TiNiSi2 (P4/mmm), +3% biaxial strain in the (001) plane
functional: PBEsol
lattice strain Δd/d0 of the (001) planes: -2.585 %

ordered Ba0.5Ca0.5NbO3 (P4/mmm, tetragonal), -3% biaxial strain in the (001) plane
functional: PBEsol
lattice strain Δd/d0 of the (001) planes: 1.891 %

barium manganese cadmium oxide (Ba2MnCdO4) (P4/mmm, tetragonal), -1.2% biaxial strain in the (001) plane
functional: PBEsol
lattice strain Δd/d0 of the (001) planes: 1.198 %

RuCo4Si10 (I4/mmm), -1% biaxial strain in the (001) plane
functional: PBE
lattice strain Δd/d0 of the (001) planes: 1.423 %